{"compound": "a free-standing (100) film of 6 cation layers cut from brookite (Pbca) TiO2", "system": "indexed on a 9.2 × 5.4 × 5.1 Å cell, with 1 × (O replaced by 2 F) on each face per 28 Å² cell", "method": "r2SCAN+rVV10", "remark": "not checked against measurements; these methods wrongly put other TiO2 phases below rutile", "energy relative to the bulk rutile (P42/mnm) phase and free HF and H2O at 0 K [meV per cation]": 70.8, "energy of the crystal that it was cut from relative to the bulk rutile (P42/mnm) phase [meV per cation]": -15.8}